1. Mo3Ti2 [#166], vanadium replacing Mo (8-fold site), 1 in 21: r²SCAN+rVV10 (remark: doubtful) net spin moment of the cell 2.312 μB
2. chalcopyrite As2GeZn [#122], Mn(Ge) defect, 1 in 8: r2SCAN net spin moment of the cell 3.064 μB, largest spin moment on one atom 3.764 μB
3. K2Na2SSe [P4mm], As substituting for S, 1 in 4: LDA net spin moment of the cell 0.999 μB
4. Mn4NbZr [#216], Pb(Nb) defect, 1 in 4: N12 (remark: doubtful) net spin moment of the cell 12.42 μB